1. C15 TaCo2 (Fd-3m), Ni substituting for Co, 1 in 16: PET-OMat-S (machine-learned potential) substitution energy E_sub -0.03 eV
2. PdNiSi2 (P21/m), (010) surface, 6.7 Å film: DFT (LDA) average nearest-neighbor distance ⟨d_NN⟩ 2.251 Å, vertical distance between the film's topmost and bottommost nuclei 4.918 Å, smallest interatomic separation 2.179 Å
3. (111)-oriented L12-ordered Fe₃Pt surface, 4.2 Å film: LDA (VWN) calculated band gap 0.00 eV
4. (101̄1)-oriented silicon dicarbide surface (P3̄m1), 11.9 Å film: MEAM (force field) surface energy γ 3.04 J/m2
5. HgZn4Se3Te2 (R3m), (11-20) surface, 4.2 Å film: DFT (LDA) electron affinity 3.40 eV
6. Tl₃InGa₂C₃ (P6̄2m): MACE-MPA-0 (machine-learned potential) (remark: doubtful: it relaxed to a cell whose proportions differ from the given one's by over 8%; without LO-TO splitting) top zone-centre optical mode 597 cm^-1
7. orthorhombic tridymite (silicon(IV) oxide) (C222₁), (110) slab, 4.4 Å film: SevenNet-0 (machine-learned potential) surface energy γ 0.54 J/m2; vs experimental value: SiO2 (phase not stated): mean surface energy 0.287 J/m²
8. (100)-oriented TaW surface (Cmmm), 11.1 Å film: DFT-r2SCAN workfunction 4.00 eV